Simulation summary

Q: What does DFT-r2SCAN give for the Co3Ni3Pt8 (001) surface (#12) (remark: on (001), next to Pt)?
A: The r2SCAN O2(g) dissociative chemisorption barrier is 0.89 eV, the energy of the O2 dissociation transition state with the r2SCAN functional is 0.89 eV and the r²SCAN co-adsorption energy of adjacent O2 fragments is 0.74 eV.